Simulation summary

With DFT (r2SCAN), we obtain for a free-standing 1.07 nm thick (001) film of TiSi2 in Fddd (with a the shortest axis and c the longest, 5 atomic layers, with 5.1 F atoms/nm² adsorbed in an ordered layer on the top face, 300 K, current along [1-10]) (remark: not checked against measurements) a ballistic conductance per width of 4.40 G₀/nm, a ballistic conductance per cross-sectional area of 0.320 ×10¹⁵ S/m², a ratio to the bulk's ballistic conductance per area of 0.515 and a ratio to the bulk's conductivity (at the same constant relaxation time) of 0.339.

With DFT (r2SCAN), we obtain for a free-standing 0.72 nm thick (110) film of Al3Sc in Pm-3m (5 atomic layers, both faces Al-terminated, 300 K, current along [1-10]) (remark: not checked against measurements) a ballistic conductance per width of 6.08 G₀/nm, a ballistic conductance per cross-sectional area of 0.652 ×10¹⁵ S/m², a ratio to the bulk's ballistic conductance per area of 1.14 and a ratio to the bulk's conductivity (at the same constant relaxation time) of 0.808.